## Sc2AsPO8 (space group I-4m2, #119), +3% uniaxial strain along [100]
PBE results
hole eff. mass (directional harmonic avg.): 3.129 mₑ
energy relative to the unstrained structure: 5.319 meV atom⁻¹
σ_uniaxial (tensile > 0): 4.876 GPa

## ordered Hf0.5Zr0.5O2 (space group Pc, #7)
RPBE results
remark: doubtful
hole eff. mass (directional harmonic avg.): 2.662 mₑ

## rock-salt SrS (space group Fm-3m), +1% uniaxial strain along [001]
PBEsol+D3(BJ) results
hole eff. mass (directional harmonic avg.): 0.489 mₑ
energy relative to the unstrained structure: 1.067 meV atom⁻¹
σ_uniaxial (tensile > 0): 1.300 GPa

## Cd4S3Te (space group Amm2), +1% biaxial strain in the (010) plane
PBE results
remark: doubtful: the gap is so narrow that the bands may be inverted
hole eff. mass (directional harmonic avg.): 0.181 mₑ

## Ba2InTaO6 (barium indium tantalate) (space group P4/mmm, #123)
r²SCAN results
remark: doubtful
hole eff. mass (directional harmonic avg.): 0.655 mₑ

## MgPb2TeO6 (space group Fm-3m), -0.75% biaxial strain in the (001) plane
r²SCAN results
remark: doubtful
hole eff. mass (directional harmonic avg.): 0.684 mₑ

## ScGa2AlO6 (space group R3, #146)
MS2 results
remark: doubtful
hole eff. mass (directional harmonic avg.): 2.118 mₑ

## KLuZr2O6 (space group Pmm2, #25)
PBE results
remark: doubtful
hole eff. mass (directional harmonic avg.): 2.626 mₑ

## Cs2S3 (dicesium trisulfide) (space group Cmc2_1, #36), +1.8% shear strain between [010] and [001]
r²SCAN results
hole eff. mass (directional harmonic avg.): 3.723 mₑ
energy relative to the unstrained structure: 0.220 meV atom⁻¹
τ: 0.113 GPa

## CSi2O6 (space group C222, #21)
SCAN results
remark: doubtful
hole eff. mass (directional harmonic avg.): 2.529 mₑ

## CaZrO2I2 (space group P4mm, #99), at 1 GPa
PBEsol results
remark: doubtful
hole eff. mass (directional harmonic avg.): 0.674 mₑ

## Ba2As2O5 (space group P2_1/c, #14)
PBE results
remark: doubtful
hole eff. mass (directional harmonic avg.): 3.231 mₑ

## ordered AlSb0.5As0.5 (space group P-4m2, #115)
PBE results
hole eff. mass (directional harmonic avg.): 0.179 mₑ
modulus of rigidity (Hill average): 33.55 GPa
Young's modulus E in the Hill approximation: 84.16 GPa
elastic constant C11: 107.9 GPa
elastic constant C12: 21.99 GPa

## Sr2ScTaO6 (space group Pmm2)
PBEsol results
remark: doubtful
hole eff. mass (directional harmonic avg.): 1.443 mₑ

## Zr3Ge3N8 (space group R-3m)
PBEsol results
hole eff. mass (directional harmonic avg.): 0.670 mₑ
modulus of rigidity (Hill average): 75.95 GPa
Young's modulus E in the Hill approximation: 202.9 GPa
elastic constant C11: 318.3 GPa
elastic constant C12: 151.8 GPa

## Cs2HfS3 (space group P2_1/m, #11), -0.75% uniaxial strain along [001]
GLLB-SC results
remark: doubtful
hole eff. mass (directional harmonic avg.): 0.995 mₑ

## ZnSn3O4 (space group I4mm, #107), +1% uniaxial strain along [001]
r²SCAN+D3(BJ) results
hole eff. mass (directional harmonic avg.): 1.004 mₑ
energy relative to the unstrained structure: 0.185 meV atom⁻¹
σ_uniaxial (tensile > 0): 0.347 GPa

## PbZn5S2Se4 (space group Cm, #8)
r²SCAN+rVV10 results
hole eff. mass (directional harmonic avg.): 0.595 mₑ

## YAgSTe (space group Pmm2, #25), -2% biaxial strain in the (001) plane
r²SCAN results
hole eff. mass (directional harmonic avg.): 0.630 mₑ
energy relative to the unstrained structure: 6.292 meV atom⁻¹
average of the two in-plane principal stresses (tension taken as positive): -1.931 GPa

## Hf2SnS3Se3, sheet, -3% biaxial strain in its plane
PBEsol results
remark: doubtful: the gap is so narrow that the bands may be inverted
hole eff. mass (directional harmonic avg.): 0.201 mₑ

## Ge3Hf3N8 (space group P-6)
GLLB-SC results
hole eff. mass (directional harmonic avg.): 1.690 mₑ

## Pb4P2S5Te2 (space group R-3m, #166)
r²SCAN+rVV10 results
remark: doubtful: the gap is so narrow that the bands may be inverted
hole eff. mass (directional harmonic avg.): 0.304 mₑ

## ordered Sc0.5In0.5N (space group Cm, #8)
PBEsol results
hole eff. mass (directional harmonic avg.): 0.673 mₑ

## ordered Ge2.5Sn0.5N4 (space group Pm, #6)
rev-vdW-DF2 results
remark: doubtful
hole eff. mass (directional harmonic avg.): 4.059 mₑ

## InGaSSe (space group R3m), -1.5% uniaxial strain along [11-20]
PBE+D3(BJ) results
hole eff. mass (directional harmonic avg.): 0.262 mₑ
energy relative to the unstrained structure: 1.402 meV atom⁻¹
σ_uniaxial (tensile > 0): -1.148 GPa

## alpha-LiAlO2 (space group R-3m), -0.75% biaxial strain in the (0001) plane
PBE+D4 results
hole eff. mass (directional harmonic avg.): 1.718 mₑ
energy relative to the unstrained structure: 1.405 meV atom⁻¹
average of the two in-plane principal stresses (tension taken as positive): -3.812 GPa

## InYAl2N4 (space group Pm, #6)
mBJ results
hole eff. mass (directional harmonic avg.): 1.443 mₑ

## VCoSi (space group F-43m, #216), -2% biaxial strain in the (001) plane
r²SCAN results
hole eff. mass (directional harmonic avg.): 0.675 mₑ

## ordered In0.5GaAl0.5O3 (space group R3, #146)
revTPSS results
remark: doubtful
hole eff. mass (directional harmonic avg.): 1.740 mₑ

## InGa2P3 (space group I-4m2, #119), -3.6% uniaxial strain along [100]
rev-vdW-DF2 results
hole eff. mass (directional harmonic avg.): 0.154 mₑ
energy relative to the unstrained structure: 10.47 meV atom⁻¹
σ_uniaxial (tensile > 0): -4.284 GPa

## Au4Ga4Se6TeS (space group Amm2)
PBEsol results
hole eff. mass (directional harmonic avg.): 0.640 mₑ

## ordered CdS0.25Se0.5Te0.25 (space group Pm, #6)
PBE results
remark: doubtful: the gap is so narrow that the bands may be inverted
hole eff. mass (directional harmonic avg.): 0.134 mₑ